1. YLuGe2O7 (space group C2): r²SCAN+D3(BJ) (remark: doubtful: the cell and its end members may not have kept one structure) mixing energy relative to Lu2Ge2O7 and Y2Ge2O7 in the C2/m structure -3.062 meV per atom